First-principles data

bare RuAl(110), surface Ru atom (bonded to 6 Al and 4 Ru, and to 2 C of the adsorbate; 0.2 Å above the adsorbate-free surface's top heavy atom; one of 3 alike) beside intact adsorbed (benzene)(1,3-cyclohexadiene)ruthenium, coverage 1.00 per nm²; r2SCAN+rVV10 (remark: partly dissociated, with a bond stretched by over 18%; at best metastable, as a reacted form is lower); shortest Ru–Al bond length 2.50 Å; longest Ru–Al bond length 2.71 Å; Ru-Ru bond length (min) 2.94 Å; largest bonded Ru–Ru distance 3.09 Å; closest Ru–C contact distance to the adsorbate 2.19 Å; Ru-C bond length to adsorbate (max) 2.32 Å